Simulation summary

DFT-r2SCAN predicts that MgB2O4 in P21/c has a formation enthalpy of -2.71 eV atom⁻¹. r2SCAN+rVV10 gives U2BiSb in R-3m a formation enthalpy of -0.51 eV atom⁻¹.